Calculated properties

formula & symmetry & system & theory & remark & result \\
\hline
tetragonal ZrSiO4 & I41/amd & zirconium interstitial & r²SCAN with HSE06 band edges & - & transition level above valence band (+1/0) 5.20 eV; transition level below conduction band (+1/0) 1.25 eV; transition level above valence band (0/-1) 5.82 eV; transition level below conduction band (0/-1) 0.63 eV; transition level above valence band (-1/-2) 6.42 eV; transition level below conduction band (-1/-2) 0.02 eV \\
tetragonal SnO & - & lithium interstitial, in the growth that favours it most & r²SCAN+rVV10 with HSE06 band edges & - & formation energy with Fermi level at valence band top (charge +1) 1.84 eV; formation energy with Fermi level at valence band top (charge 0) 2.10 eV \\
3R-MoSeS & - & molybdenum-site vacancy, in the growth that favours it most & r²SCAN+rVV10 with HSE06 band edges & further charges may be stable & formation energy with Fermi level at valence band top (charge +2) 5.04 eV; formation energy with Fermi level at valence band top (charge +1) 4.31 eV; formation energy with Fermi level at valence band top (charge 0) 4.23 eV; formation energy with Fermi level at valence band top (charge -1) 4.59 eV; formation energy with Fermi level at valence band top (charge -2) 5.32 eV; formation energy with Fermi level at valence band top (charge -3) 6.47 eV \\
BaAs2 & Pc & Sn on As's site, site 2a at 0.9 0.35 0.71 & DD-RSH-CAM & - & transition level above valence band (+1/0) 0.26 eV; transition level below conduction band (+1/0) 0.53 eV; transition level above valence band (0/-1) 0.41 eV; transition level below conduction band (0/-1) 0.38 eV \\
trigonal Co2Ga3 & P-3m1 & (0001) slab, Ga termination above Co & r2SCAN & - & outer atoms move out from slab middle (Ga) -0.07 Å \\
cubic Sc2O3 & Ia-3 & Cr_i diffusion, bixbyite, charge state +3, unpaired electrons: 3 & HSE06 & r2SCAN's barrier changed by -0.40 eV from the smaller supercell to the larger, so it may not be converged in the cell's size & migration barrier (in all three dimensions) 2.15 eV \\
trigonal BaMg5Bi4 & P-3m1 & (0001) slab, half a plane of Mg termination above Bi, from the bulk band edges & r²SCAN+rVV10 & - & ionization energy 4.10 eV \\
CrB-type HfNi & - & (010) slab, Hf termination above Ni & r2SCAN & - & tensile surface stress averaged over directions 2.0 N/m \\
delafossite AgAlO2 & R-3m & (11-20) slab, AgAlO2 termination above AgAlO2, from the bulk band edges & r2SCAN & - & ionization energy 5.29 eV \\
monoclinic Y3ONS2 & C2/m & oxygen-site vacancy & r²SCAN with HSE06 band edges & further charges may be stable & emission width at 300 K (hole capture at charge +1) 0.50 eV \\
cubic ordered Ga0.75Al0.25Sb & P-43m & neutral antimony-site vacancy, Sb-rich & r²SCAN+rVV10 & - & unrelaxed formation energy 3.98 eV \\
trigonal Mg4Nb2O9 & P-3c1 & (0001) slab, Mg termination above 3 O, from the bulk band edges & HSE06 & - & electron affinity 1.26 eV \\
tetragonal Cu2MgSnTe4 & I-4 & copper-site vacancy, site 2c at 0 0.5 0.25 & r²SCAN+rVV10 with HSE06 band edges & - & transition level above valence band (0/-1) 0.05 eV; transition level below conduction band (0/-1) 0.66 eV \\
monoclinic C5H10CuO6 & P21 & (001) slab, O termination above 2 H & r²SCAN+rVV10 & - & cleavage energy 21.6 meV/Å²; tensile surface stress averaged over directions 0.3 N/m \\
A15 V3Ir & - & (100) slab, half a plane of V termination above V2Ir & r2SCAN & - & outer atoms move out from slab middle (V) -0.17 Å \\
Ba2NdSbO6 & R-3 & Mg on Nd's site & HSE06 & 4f levels left out & transition level above valence band (+2/+1) 0.33 eV; transition level below conduction band (+2/+1) 5.39 eV; transition level above valence band (+1/0) 0.66 eV; transition level below conduction band (+1/0) 5.07 eV; transition level above valence band (0/-1) 0.67 eV; transition level below conduction band (0/-1) 5.06 eV \\